DFT results

According to PBEsol on r2SCAN+rVV10 geometries, the 8-formula-unit CaTiO3 perovskite supercell with 1 Nd substituted for Ca and 1 Al for Ti (space group P1, single quasi-random configuration, relaxed stress-free cell, referred to pseudocubic axes a ≤ b ≤ c) (remark: not checked against measurements) has a mean Born dynamical charge of calcium in the a direction of 2.46 e, an avg. Ca Born effective charge (BEC, bb component) of 2.47 e, an average Born effective charge of Ca along the c axis of 2.53 e, a mean Born dynamical charge of neodymium in the a direction of 3.87 e, an avg. Nd Born effective charge (BEC, bb component) of 4.17 e and an average Born effective charge of Nd along the c axis of 3.78 e.